Crystal; Symmetry; Case; Theory; Remark; ¹⁴N isotropic hyperfine coupling constant [MHz]; Nitrogen-14 anisotropic hyperfine parameter (A∥ − a)/2 [MHz]; e²Qq/h (¹⁴N) [MHz]; net unpaired spin inside the atomic Voronoi polyhedron [electrons]
wurtzite AlN; P63mc; Ge on Al's site next to Mg on Al's site, charge -1, spin 1/2, about C1 symmetry, nucleus: N with 3 Al at 1.87 to 1.89 Å and 1 Ge at 2.00 Å, 2.0 Å from the atom with the most spin; DD-PBE0 on HSE06 geometries; this charge is never the stable one; 70.7; 5.32; 1.43; 0.127